DFT results

## CaCuO2 (space group Cmmm), neutral Cu vacancy (4-fold site), 32-atom cell
HSE06 hybrid DFT results
near-Fermi-level density of states (DOS, window half-width ≈ 0.4 eV): 0.183 states/eV per atom